Calculations on gaseous ZrH2Cl2 (name: dichlorodihydridozirconium) with ωB97M-V//ωB97X-D3(BJ) yield a H 1s share of the orbital emptied by vertical ionization of 61 %, a Zr 4d share of the orbital emptied by vertical ionization of 29 %, a Cl 3p share of the orbital emptied by vertical ionization of 6 % and a root-mean-square radius of the orbital emptied by vertical ionization of 1.7 Å.

Calculations on the reaction Mo(CO)6 → Mo(CO)5* + CO on amorphous SiO2 with 4.1 F per nm² (1.45 nm² cell, gas at 10 Pa) with transition-state theory on r2SCAN+rVV10 (remark: this method missed its lab check on sticking probabilities; one patch of a glass that a learned potential made; the saddle may be that of another motion; the slab has a lower form) yield a Arrhenius activation energy of the reaction from the adsorbed state (250 °C) of 1.59 eV, a log10 of the prefactor of the reaction from the adsorbed state in s⁻¹ (250 °C) of 14.4, a log10 of the rate constant of the reaction from the adsorbed state in s⁻¹ (250 °C) of -1.0, a log10 of the reverse rate constant in s⁻¹ (250 °C) of 10.9 and a log10 of the reaction probability per collision (250 °C) of -12.9.

With HSE06 on r2SCAN+rVV10 geometries, we obtain for Hf₀.₅Zr₀.₅O₂ in the polar orthorhombic Pca2_1 structure with Gd replacing 3.12% and Sc replacing 3.12% of the cations, charge-balanced by vacancies on 1.56% of the O sites (stress-free, one SQS (Hf₁₅Zr₁₅GdScO₆₃), homogeneous switching, polar layers become spacers and spacers become polar) (remark: the band's highest image may be no saddle; another path to the same state is lower; 4f levels left out) a calculated band gap (at the transition state) of 4.99 eV.

With r2SCAN+rVV10, we obtain for anatase TiO₂ (110) (bulk I41/amd, free-standing slab, 8 cation layers) (clean slab) (remark: not checked against measurements) a mean bond length of O bound to 2 cations (at the surface) of 1.85 Å, a mean Bader charge of O bound to 2 cations (at the surface) of -1.08 e, a mean bond length of O bound to 3 cations (at the surface) of 1.95 Å and a mean Bader charge of O bound to 3 cations (at the surface) of -1.17 e.

With ωB97M-V//r2SCAN+rVV10, we obtain for CHF₃ on H-terminated Si(111), all top-layer Si dangling bonds capped by H (molecular adsorbate, areal density 0.87 nm⁻²) (remark: not checked against measurements) an adsorption energy (negative if bound) of -0.15 eV.

Calculations on HfAl in Cmcm, no. 63 (Hf-rich by 0.2 at.%) with PBEsol + transition-state theory with r2SCAN vibrations (remark: the same calculation in r2SCAN missed its lab check on diffusion in compounds; a lower path may exist) yield a Arrhenius activation energy at 300 °C of the net-transport (not tracer) diffusivity of Hf (along a) of 2.66 eV, a log10 of the net-transport (not tracer) diffusivity of Hf in cm²/s at 100 °C (along a) of -40.6, a log10 of the net-transport (not tracer) diffusivity of Hf in cm²/s at 300 °C (along a) of -28.0 and a log10 of the net-transport (not tracer) diffusivity of Hf in cm²/s at 400 °C (along a) of -24.6.

With optB88-vdW//rev-vdW-DF2, we obtain for the surface reaction CH₃C(CH₂)OH_ads → CH₃C(CH)OH_ads + H_ads on single-crystal Ni(111) (remark: not checked against measurements) a reaction energy (each species adsorbed separately) of -0.12 eV.

Calculations on a Ga atom (bonded to 5 O at 1.84 to 2.07 Å) in amorphous Ga2O3 (defect-free, quenched sample 3) with HSE06 on r2SCAN geometries (remark: such values missed their lab check; a learned potential made the glass) yield a quadrupole coupling C_Q of ⁷¹Ga of -20.6 MHz.

With LC-ωPBE-D3(BJ)/SMD//B3LYP-D4, we obtain for Si–H bond oxidation in SiH₂F-H by aqueous HO₂⁻ (3 additional explicit water molecules, 1 M etchant, stepwise oxidation) (remark: this method missed its lab check) a Gibbs energy of the reactant complex relative to the separated reactants (25 °C) of 31.0 kJ/mol, a Gibbs energy of the intermediate relative to the separated reactants (adduct, 25 °C) of -34.2 kJ/mol, a Gibbs energy of the second transition state relative to the separated reactants (H-O forms, Si-H breaks, O-O breaks and H transfer, 25 °C) of 58.8 kJ/mol and a Gibbs energy of the product complex relative to the separated reactants (25 °C) of -459.5 kJ/mol.

Calculations on beta-LiSn (after r2SCAN structural relaxation) with r2SCAN + Boltzmann transport with a constant mean free path (remark: this method missed its lab check) yield an apparent carrier density from the size of the mean Hall coefficient at 295 K of 1.27 ×10²² cm⁻³ and a Hall mobility at 295 K per nm of mean free path of 2.48 cm²/(V s).

Calculations on the reaction O-H* + HfCl4 → O-HfCl3* + HCl at a full inhibitor layer of aniline (bound by aniline + OH* → C6H6N* + H2O; 4.5 per nm²), less one molecule per cell, on amorphous Al2O3 with 7.2 OH per nm² (1.11 nm² cell, gas at 10 Pa) with transition-state theory on r2SCAN+rVV10 (remark: not checked against measurements; a higher saddle may lie on the way; from a constrained structure, not a true saddle; one patch of a glass that a learned potential made; the slab has a lower form; with estimated vibrations) yield a log10 of the net rate per site in s⁻¹, ignoring competing reactions (150 °C) of 1.6, a log10 of the net rate per site in s⁻¹, ignoring competing reactions (250 °C) of 3.6 and a log10 of the net rate per site in s⁻¹, ignoring competing reactions (350 °C) of 3.5.

With ωB97X-D3(BJ), we obtain for gaseous Mo(OH)⁻ (quintet, anion of: hydroxomolybdenum) a Mo-O distance of 1.972 Å.

With r2SCAN on r2SCAN+rVV10 geometries, we obtain for a freestanding (0001)-oriented film of wurtzite GaN (P63mc, 6 cation layers thick) (2×2 supercell, 3 OH⁻ adsorbed on the positive surface and as many H⁺ on the negative surface per 35 Å² cell) (remark: not checked against measurements) a surface energy (mean of both faces, relative to the crystal and free H2O at 0 K) of 0.20 J/m², an energy relative to the bulk wurtzite (P63mc) phase and free H2O at 0 K of 36.1 meV per cation and an energy change from the bare film (per pair of charges put on the faces, taking up H2O, negative if favorable) of -4.531 eV.

With r2SCAN meta-GGA, we obtain for a Ga atom (bonded to 5 O; to 6 O without the defect; 2.93 Å from the defect) at interstitial H (charge +1; as a hydroxyl; nearest metals In at 2.4 Å, In at 2.6 Å, Ga at 2.9 Å, In at 3.0 Å and Ga at 3.1 Å) in amorphous InGaZnO₄ (remark: such values missed their lab check; a learned potential made the glass) a quadrupole coupling C_Q of ⁷¹Ga of -15.3 MHz and a field-gradient asymmetry η of 0.21.

With ωB97M-V/C-PCM//B3LYP-D4, we obtain for the aq. reaction producing SiF(OH)(PH₂)(SiH₃) + SiH₄ from HF + Si(OH)(PH₂)(SiH₃)₂ (non-ionized species at 1 mol·L⁻¹ in pure water, solvent not modeled explicitly) (remark: checked against only a few measurements) a Gibbs energy of reaction at 25 °C of -143.5 kJ/mol.

Calculations on the reaction HfCp2Me2 → Hf(C5H5)2Me* + Me* (HfCp2Me2 = bis(cyclopentadienyl)dimethylhafnium) on Cu(111) (clean surface) (0.88 nm² surface unit cell) with r2SCAN+rVV10 (remark: not checked against measurements) yield a reaction energy (from the separated reactants to the adsorbed products) of -0.95 eV.

Calculations on In-doped, O-deficient tetragonal Hf₀.₅Zr₀.₅O₂ (P42/nmc) with In on 18.8% of cation sites and compensating vacancies on 4.69% of O sites (zero pressure, one Hf₁₃Zr₁₃In₆O₆₁ SQS) with DFT (PBEsol) (remark: not checked against measurements; the tetragonal cell is distorted, and is tetragonal only on average; nearer to cubic than to tetragonal) yield a shortest edge of the pseudocubic cell of 5.100 Å, a middle edge of the pseudocubic cell of 5.100 Å and a longest edge of the pseudocubic cell of 5.119 Å.

With RPBE//rev-vdW-DF2, we obtain for the (0001) face of Ni₂Al₃ in P3̄m1, no. 164 (outer planes as cut: Ni/Al/Al/Ni at depths of 0.0/1.0/2.4/3.5 Å, axes: 4.0 × 4.0 × 4.9 Å) (remark: not checked against measurements) a work function of 4.06 eV.

With r2SCAN+rVV10, we obtain for single Ca atom on defective monolayer h-BN (divacancy, free-standing) (adsorption site, 70-atom periodic sheet) a highest filled level relative to the vacuum (on the atom's side) of -4.47 eV and a lowest empty level relative to the vacuum (on the atom's side) of -1.79 eV.

Calculations on the gas-phase reaction SiCl3(CH2CH2CH3) + Si(CH3)(OSiH3)3 → SiCl2(CH3)(CH2CH2CH3) + SiCl(OSiH3)3 (second reactant: a molecular model of a methyl; surface modeled: a low-k organosilicate) with ωB97X-D3(BJ) yield an activation entropy at 298 K and 1 bar (from separated reactants, singlet path) of -230.2 J/(mol K) and a zero-point contribution to the activation enthalpy (from separated reactants, singlet path) of 6.8 kJ/mol.

With RPA@PBEsol//r2SCAN+rVV10, we obtain for the reaction HCl(g) → HCl(surface, split or whole) on initially bare β-Si3N4(10-10), after adsorbing 0.8 HCl per nm² (1.32 nm² cell) (remark: not checked against measurements; a rebuilt layer, which a real surface needn't reach) a mean reaction energy (from zero up to this coverage) of -4.06 eV.

Calculations on the reaction Zr* + 4 F* + 2 H(Me2amd)(g) → Zr vacancy + ZrF2(Me2amd)2(g) + 2 HF(g) (Me2amd = N,N'-dimethylacetamidinate) at a top Zr atom (originally bonded to 6 F) on β-ZrF₄ (100) surface (surface unit cell of 1.54 nm²) with r2SCAN+rVV10 (remark: this method missed its lab check on which materials etch) yield an overall reaction energy per atom removed of 4.28 eV.

Calculations on Co on Hf's site in monoclinic HfO2 in P21/c (net spin 2 μB at charge +1 and 3 μB at charge 0, in a metastable form at charge 0) with r2SCAN + one-dimensional multiphonon theory with HSE06 coupling (remark: the same atoms are lower as another defect; the spin is unsure; a lower electronic state was found; the carrier changes its orbital on the way; the host also self-traps holes; from an extrapolated curve; such values missed their lab check badly, and real capture can be far faster) yield a direct multiphonon capture cross-section at 300 K (hole capture at charge 0) of 1.7e-16 cm².

Calculations on interstitial H in amorphous In-Ga-O with an In/Ga atomic ratio of 1/2 (mean value over the sites) with HISS (remark: a learned potential made the glass; not checked against measurements) yield a transition level below conduction band (+1/-1, counting only the hydride at -1) of -0.37 eV.

Calculations on a Si atom (bonded to 4 O at 1.61 to 1.65 Å; 3.6 Å into the amorphous SiO2 from the electrode's outer plane) in a stack of TiN(001)/amorphous SiO₂/TiN(001) with an excess of 1.7 O atoms nm⁻² with r2SCAN ΔSCF (remark: atoms' shifts narrowly missed their lab check; one small model of the interface; the shift's zero is unsure by a few tenths of an eV; the frozen core made Si's shifts 12% too large in test molecules) yield a core-level Si 2p binding-energy shift (relative to the mean line 3 to 5.5 Å from the metal in the amorphous SiO2) of -0.49 eV.

With r2SCAN meta-GGA, we obtain for monoclinic (P21/c) ZrO2 with Sr on 3.12% of the cation sites and W on 3.12% of the cation sites (stress-free, one quasi-random Zr30SrWO64 cell) a mean static permittivity (at fixed strain) of 21.1, a lowest principal static permittivity (at fixed strain) of 17.1, a middle principal static permittivity (at fixed strain) of 22.2 and a highest principal static permittivity (at fixed strain) of 24.0.

Calculations on Re substitutional at the W site of freestanding single-layer WSi₂N₄ with dielectric-dependent range-separated hybrid r2SCAN yield a most stable charge with Fermi level in mid gap of 1 e, a highest stable charge of 1 e and a lowest stable charge of -1 e.

With binary-encounter-Bethe (BEB) theory on Hartree-Fock orbitals with an ωB97M-V threshold, we obtain for gaseous ReOF3 (name: trifluorooxorhenium) (remark: not checked against measurements; Hartree-Fock's electronic state may differ from DFT's) a total electron-impact ionization cross section at 12 eV of 0.0546 Å², a total electron-impact ionization cross section at 15 eV of 0.196 Å², a total electron-impact ionization cross section at 20 eV of 0.861 Å², a total electron-impact ionization cross section at 30 eV of 3.23 Å², a total electron-impact ionization cross section at 50 eV of 5.84 Å² and a total electron-impact ionization cross section at 70 eV of 6.98 Å².

Calculations on one triplet O2 molecule in a-Al₂SiO₅ with PBE0-D3(BJ) on r2SCAN+rVV10 geometries (remark: not checked against measurements; a learned potential made the glass; the search can miss sites where the gas takes an electron or reacts) yield a barrier to permeation (highest point of the easiest path through the glass, relative to the free gas, median over 5 cells) of 2.60 eV.

Calculations on gaseous TaS (name: tantalum monosulfide) with binary-encounter-Bethe (BEB) theory on Hartree-Fock orbitals with an ωB97M-V threshold (remark: not checked against measurements; Hartree-Fock's electronic state may differ from DFT's; a ground state's spin is unsure) yield a peak total electron-impact ionization cross section of 9.62 Å² and an electron energy at the peak of the ionization cross section of 54 eV.

Calculations on an N atom (in C5H9N2, which has no bond to the surface; bonded to 3 C; one of 2 alike) of reacted 1,3-dimethylimidazol-2-ylidene (turned into C5H9N2 (with H from the slab, with no bond to the surface)) on Si₀.₅Ge₀.₅(100)-(2×1):H with one H per dimer atom (adsorption density 0.82 nm⁻²) with PBEsol ΔSCF on r2SCAN+rVV10 geometries (remark: not checked against measurements; one random arrangement of the alloy; other products may be lower; a charge-transfer final state, so the main line may lie higher) yield a core-level N 1s binding-energy shift (relative to N bonded to 3 C in gaseous IMe) of -0.96 eV.

Calculations on the gas-phase reaction Nb(NtBu)(NH2)3 → Nb(NtBu)(NH2)2 + NH2 with ωB97M-V//PBE0-D3(BJ) (remark: not checked against measurements) yield a bond dissociation enthalpy at 298 K of 391.8 kJ/mol, a Gibbs energy of reaction at 298 K and 1 bar of 341 kJ/mol, a Gibbs energy of reaction at 500 K and 1 bar of 306 kJ/mol and a Gibbs energy of reaction at 700 K and 1 bar of 273 kJ/mol.